Simulation summary

r²SCAN run on Na2HfTeO6 (space group No. 14) finished: electron self-trapping energy = 0.72 eV, depth of the electron polaron state below the conduction band minimum = 2.12 eV, EST (electron localised on a metal or metalloid) = 0.72 eV
r²SCAN run on Ni2Pd4Pt3(107) slab (space group No. 139) finished: surface energy σ = 1.75 J/m²
r²SCAN run on Ca2MgMoO6 (space group No. 14) finished: mass per unit volume = 4.28 g/cc, signed distance to the hull of all other phases (positive above) = 0 meV atom⁻¹, energy of cohesion = 5.75 eV per atom
r²SCAN+rVV10 run on BiGeTe3 (space group P-31m) finished: mass per unit volume = 6.48 g/cc, signed distance to the hull of all other phases (positive above) = -28 meV atom⁻¹, energy of cohesion = 3.01 eV per atom
r²SCAN run on Ni3Pt5 (space group Cmmm) finished: largest local moment = 1.06 μB, saturation magnetisation μ_0M_s = 0.49 T, absolute DOS spin polarization at EF = 53 %, ferromagnetic stabilization energy relative to the lowest competing magnetic order = 30 meV per magnetic atom
r²SCAN+rVV10 run on GeSb2Te (space group No. 160) finished: K0 = 28 GPa
r²SCAN+rVV10 run on AcO (space group No. 160) (remark: the magnetic order is undecided) finished: magnetization M = 0.04 μB/atom
r²SCAN+rVV10 run on InBF4 (space group Pnma) finished: mass per unit volume = 3.78 g/cc, signed distance to the hull of all other phases (positive above) = -97 meV atom⁻¹, energy of cohesion = 4.82 eV per atom
optB86b-vdW run on Ac3Bi2(01-15) slab (space group No. 166) finished: vacuum work function = 3.52 eV
r²SCAN run on ZrAl2 (space group Cmmm), (310) surface finished: vacuum work function = 4.11 eV
HSE run on BaLa2Al2TiO9 (space group P3c1) finished: calculated electronic band gap = 4.71 eV
r²SCAN+rVV10 run on Mg2InNbN4 (space group No. 121) finished: mass per unit volume = 4.75 g/cc, signed distance to the hull of all other phases (positive above) = 72 meV atom⁻¹, energy of cohesion = 4.96 eV per atom
r²SCAN run on Ba6ZnSnO2 (space group No. 38) finished: largest local moment = 0.37 μB, saturation magnetisation μ_0M_s = 0.00 T, absolute DOS spin polarization at EF = 0.00 %, ferromagnetic stabilization energy relative to the lowest competing magnetic order = -72 meV per magnetic atom
r²SCAN+rVV10 run on Cs7AsTe2 (space group No. 10) finished: K0 = 12 GPa
RPBE run on Sc7ZrNiCuGe6(010) slab (space group No. 2) (remark: on (010), next to Cu, Ge and Sc) finished: dissociative chemisorption energy of N2 with fragments on neighbouring sites at the RPBE level = -1.65 eV
r²SCAN run on V17S32 (space group No. 1) finished: volume = 18.2 Å³ per atom
r²SCAN+U run on Ti9O17 (space group No. 2) finished: G-modulus = 98 GPa, Young's modulus of elasticity = 254 GPa
r²SCAN+rVV10 run on anti-CdCl2-type Cs2O (space group R-3m) finished: K0 = 14 GPa
r²SCAN+rVV10 run on ZnGeO3 (space group P4/mbm) finished: volume = 15.2 Å³ per atom
r²SCAN run on ScHfCN (space group No. 129) finished: mass per unit volume = 8.64 g/cc, signed distance to the hull of all other phases (positive above) = 31 meV atom⁻¹, energy of cohesion = 7.32 eV per atom, electronic DOS g(EF) = 0.07 per eV per atom
r²SCAN run on stillwellite-type BaBAsO5 finished: magnetization M = 0.00 μB/atom
r²SCAN run on La4FeIr5 (space group No. 55) finished: mass per unit volume = 12.02 g/cc, signed distance to the hull of all other phases (positive above) = 38 meV atom⁻¹, energy of cohesion = 6.28 eV per atom, electronic DOS g(EF) = 0.60 per eV per atom
r²SCAN run on Ba2SrO(O2)2 (space group No. 139) finished: volume = 17.0 Å³ per atom
r²SCAN run on Zr3O2 (space group No. 167) finished: crystal elongation from the Wulff construction = 1.05, flatness of the crystal's equilibrium form = 1, mean specific surface energy of the Wulff polyhedron = 1.70 J/m², E_form (5 nm NP) = -2.096 eV per atom, ECS sphericity = 0.95
r²SCAN run on Mn4NiSn4 (space group P4/mcc) finished: largest local moment = 3.77 μB, saturation magnetisation μ_0M_s = 0.00 T, absolute DOS spin polarization at EF = 0.00 %, ferromagnetic stabilization energy relative to the lowest competing magnetic order = -27 meV per magnetic atom
r²SCAN run on Ti3Mo2Tc2(010) slab (space group No. 63) finished: surface energy σ = 2.63 J/m²
r²SCAN run on AlRhF6 (space group No. 148) finished: G-modulus = 51 GPa, Young's modulus of elasticity = 116 GPa
r²SCAN run on PaPd6Sn (space group No. 225) finished: magnetization M = 0.00 μB/atom
r²SCAN run on Cu2HgSiSeS3 (space group Cm) finished: G-modulus = 29 GPa, Young's modulus of elasticity = 77 GPa
r²SCAN, averaged at 300 K, over all directions run on 8H-silicon carbide finished: avg. mh* = 1.24 m_e [lab value: SiC (phase not stated): hole mass 1 m_e (mean value)]
r²SCAN run on Mg3Nb4O12F2 (space group No. 15) finished: magnetization M = 0.00 μB/atom
r²SCAN run on LiHoS2(10-14) slab (space group No. 166) finished: surface energy σ = 0.54 J/m²